Calculated properties

HBr/Si(100) at a coverage of 0.8 HBr per nm² (starting from the clean p(2×2) buckled-dimer surface), recoil ejection of H from the surface, H recoil perpendicular to and away from the surface, site 0.63 Å below the outermost atom, 1 H–Si surface bond, cell area 1.18 nm², 0 K by r²SCAN molecular dynamics (remark: not checked against measurements) => estimated kinetic energy remaining in the outward motion of H once free of the surface, given a recoil of 3.687 eV 0.09 eV, estimated kinetic energy remaining in the outward motion of H once free of the surface, given a recoil of 5.179 eV 1.63 eV